DFT results

InKO2 in R-3m by r2SCAN+rVV10 → K0 105 GPa
PtUZn in Pnma by r²SCAN → K0 108 GPa
AsGa4P3 in Amm2 by r2SCAN+rVV10 → K0 86 GPa
Al3CuSc2 in R-3m by r²SCAN → K0 101 GPa
Li2SrI4 in Pnma by r2SCAN+rVV10 → K0 20 GPa
CSiTa3 in Cmcm by r²SCAN → K0 256 GPa
Ca8Co7La8Nb8NiO48 in P1 by r2SCAN+U → K0 159 GPa
BiGaO3 in Pcca by r²SCAN → K0 94 GPa
In2NbTi3 in Cmmm by r²SCAN → K0 117 GPa
Li4O24Ti11 in P1 by r²SCAN → K0 137 GPa
AuPd in I4_1/amd by r²SCAN → K0 169 GPa
CsYCdTe3 in Cmcm by r²SCAN → K0 19 GPa
LuAlO3 in Pnma by r2SCAN+rVV10 → K0 226 GPa
BiGaSe in Pnma by r2SCAN+rVV10 → K0 34 GPa
Al2CdGeN4 in I-42m by r²SCAN → K0 189 GPa
B2MnW2 in P4/mbm by r²SCAN → K0 313 GPa
AlIrU in P-62m by r²SCAN → K0 146 GPa
AlNi4 in P4/mmm by r2SCAN+rVV10 → K0 211 GPa
CuGaMg2Se4 in I-42m by r²SCAN → K0 58 GPa
Nb3W5 in R-3m by r²SCAN → K0 264 GPa
Ti4BeN2 in Cmcm by r²SCAN → K0 196 GPa
Ca3MgTe4 in Cmmm by r2SCAN+rVV10 → K0 44 GPa
cubic perovskite BaSiO3 in Pm-3m by r2SCAN+rVV10 → K0 211 GPa
Al3V2 in P4/m by r²SCAN → K0 145 GPa